Computed values

## cubic AgPb (Pm-3m), (1 1 0) facet, film thickness 10.3 Å
revPBE results
remark: doubtful: it includes the strain energy of another functional's geometry
surface energy σ: 0.34 J/m2

## monoclinic Ru2GeSi (P2_1), (1 0 0) facet, film thickness 9.5 Å
PBE results
remark: doubtful: it includes the strain energy of another functional's geometry
surface energy σ: 1.77 J/m2